DFT results

PtRuTiHfSb₂ (space group Cc), +0.8% [010] uniaxial strain by HSE06 hybrid DFT => theoretical minimum direct band gap 1.665 eV
V₄C₃ (space group Cmmm) by DFT (PBEsol) => bulk resistivity at room temperature 25 uOhm cm
InB₃As₂Sb₂ (space group P4̄m2) by HSE06 hybrid DFT => elastic stiffness c33 187.7 GPa, elastic stiffness c44 78.68 GPa, polycrystalline Poisson's ratio ν (Hill average) 0.208, empirically estimated Vickers hardness 10.56 GPa, longitudinal acoustic velocity (polycrystalline average) 5.677 km/s, transverse wave speed c_T in a polycrystalline solid 3.445 km/s
L12 Mg3In (space group Pm-3m) by WC => theoretical bandgap 0.0 eV; vs measured: band gap 0 eV (AuCu3 type, a metal, no gap)
PdCa₂O₄ (space group Cmmm) by vdW-DF3-opt2 => mean atomic volume 14 Å3/atom
Ga7P3As3Sb (space group R3m), +2.4% uniaxial strain along [0001] by r2SCAN meta-GGA (remark: without LO-TO splitting) => highest optical phonon frequency at Γ 361 1/cm
Ba2ZrTiN4 (space group I-4) by PET-OMAD-S (machine-learned potential) (remark: without LO-TO splitting) => highest optical phonon frequency at Γ 793 1/cm
SnIr₃V₂ (space group P4/mmm) by HSE06 hybrid DFT => theoretical bandgap 0.0 eV
ZnFeMn₂ (space group F4̄3m) by PBEsol+DMFT => long-time d-shell moment in the paramagnet (maximum over sites) 3.359 μ_B, maximum instantaneous local moment of a d shell 3.563 μ_B
In₂Hf₂N (space group R3̄m) by HSE12 => electronic DOS in a window of about ±0.2 eV centered on the Fermi energy 0.279 states/eV per atom
Mg3CdZn2O6 (space group P3m1) by DFT (PBEsol) => reciprocal of the direction-averaged inverse hole effective mass 0.785 mₑ
BiLiTe₂ (space group R3̄m) by DFT-LDA => lowest zone-centre optic mode frequency (negative when imaginary) 71.22 1/cm